First-principles data

a shorted capacitor of polar (Pca21) Hf0.5Zr0.5O2 (001) between Mo(110) electrodes, 8 cation planes thick, ordered alloy, bcc Mo strained to fit the film, abrupt single-domain model, polarization counted from cubic fluorite, with Ta in place of the metal of the electrode's first plane at its top interface
functional: LDA on r2SCAN+rVV10 geometries
remark: not checked against measurements; such voltages were far off in lab checks, mostly with the wrong sign
built-in voltage (top electron barrier minus bottom, at zero displacement field): -0.24 V